Calculated properties

| Formula | System | Method | Remark | Log10 of the rate constant of the reaction from the adsorbed state in s⁻¹ (250 °C) |
|---|---|---|---|---|
| amorphous SiO2 surface with an OH density of 4.1 nm⁻² | reaction O-H* + Hf(OtBu)4 → O-Hf(OtBu)3* + tBuOH (Hf(OtBu)4 = tetrakis(tert-butoxo)hafnium) at a full inhibitor layer of butylphosphonic acid (bound by BuPO3H2 + OH* → PC4H10O3* + H2O; 3.4 per nm²), 1.45 nm² cell, gas at 10 Pa | transition-state theory on ωB97M-V//r2SCAN+rVV10 | not checked against measurements; crowded by its periodic images; from a constrained structure, not a true saddle; one patch of a glass that a learned potential made; other bonds change too; the slab has a lower form; with estimated vibrations | -52.2 |